First-principles data

- SrCo2O4 [P21/m]: r2SCAN+U average QTAIM charge of Sr 1.59 e, average QTAIM charge of Co 1.50 e, average QTAIM charge of O -1.15 e